DFT results

(2×1)-reconstructed Ge(100) with OH/H-capped dimers (one of each per dimer, every OH on the same side of the row) after OH→F exchange of 2.3 per nm², removal of one surface atom as GeF2(g), 1.28 nm^2 surface supercell
functional: r2SCAN+rVV10
remark: not checked against measurements; an upper bound
E_removal (easiest site found, any ligands from the surface): 3.83 eV